DFT results

Task: estimate the DFT (LDA) result for a (110) slab of B2 AgSc (slab thickness = 14.6 Å).
Answer: DOS within ~0.2 eV of EF 1.059 states/eV per atom

Q: What does DFT (PBEsol) give for GePb4SeTe4 (R3m)?
A: The heat of formation is -0.33 eV/atom.

Q: What does DFT (LDA) give for the (110) surface of ZrTiGe2Si2 (F222) (6.5 Å film)?
A: The work function Φ is 4.50 eV.

Q: What does DFT (PBEsol) give for NbAl12 (Im-3)?
A: The bulk elastic modulus is 87 GPa.

Q: What does MACE-MPA-0 (machine-learned potential) give for Ga2AlAsSb2 (Cm)?
A: The heat of formation is -0.22 eV/atom.

Q: What does DFT (PBE) give for GeHfO8TiZr (I-4)?
A: The heat of formation is -2.91 eV/atom.

Q: What does DFT (LDA) give for CaC2-type lutetium dicarbide (I4/mmm)?
A: The DOS within ~0.2 eV of EF is 0.232 states/eV per atom and the average electron speed at the Fermi level is 10.22 10⁵ m/s.

Q: What does DFT (r2SCAN) give for a P substitutional on C in AlCN3Nb3 (Pmm2) (1 out of 4)?
A: The substitution energy E_sub is 1.55 eV.

Task: estimate the r2SCAN+SOC result for a (10-10) slab of BrClCs2 (R-3m) (slab thickness = 7.4 Å) (remark: doubtful: it includes the strain energy of another functional's geometry).
Answer: surface energy 0.20 J/m^2

Task: estimate the DFT (r2SCAN) result for a sheet of Pb3CSe (P3m1) (2 layers).
Answer: DOS within ~0.2 eV of EF 0.397 states/eV per atom

Q: What does PBE+rVV10L give for a sheet of Ta2Nb2Se3STe4 (remark: doubtful: it includes the strain energy of another functional's geometry)?
A: The enthalpy of mixing from the two-dimensional end members TaNbSe2Te2 and TaNbS2Te2 of the same structure type is -0.737 meV atom⁻¹.

Task: estimate the PBE+D3(BJ) result for a (11-20) slab of Hg3S2Te (P3m1) (slab thickness = 8.5 Å) (remark: doubtful: it includes the strain energy of another functional's geometry).
Answer: surface energy 0.25 J/m^2

Q: What does revPBE+D3 give for a sheet of Sb2Te3 (R-3m) (1 layer)?
A: The cleaving energy is 0.44 J/m^2.

Task: estimate the DFT (PBEsol) result for In2GaAlP4 (Pmm2).
Answer: lattice parameter a 4.000 Å, cell length b 8.000 Å and unit-cell parameter c 5.673 Å

Q: What does hybrid DFT (HSE06) give for a (11-20) slab of Cd3SSeTe (P3m1) (slab thickness = 6.5 Å)?
A: The calculated band gap is 2.42 eV.

Task: estimate the DFT (r2SCAN) result for a (010) slab of Al2AsGa2P3 (Cm) (slab thickness = 9.8 Å).
Answer: calculated smallest direct gap 1.563 eV